| formula | symmetry | system | theory | remark | result |
|---|---|---|---|---|---|
| Rb2CaSe2O8 | R-3m | - | TASK | doubtful | harmonic average of the effective mass of holes over crystal directions 7.035 m0 |
| Sc-Co-Ni-Zn compound Sc2CoNiZn2 | Pmma | - | DFT (PBEsol) | - | density of electronic states g(E) within roughly 0.4 eV on either side of the Fermi level 0.846 states/eV per atom |
| lutetium scandium oxide (Lu2ScO2) | I4/mmm | - | SOGGA | - | density of electronic states g(E) within roughly 0.2 eV on either side of the Fermi level 0.909 states/eV per atom |
| BaGeS4Sr | P21/m | -1.6% [100] uniaxial strain | r2SCAN meta-GGA | - | calculated bandgap energy 2.99 eV |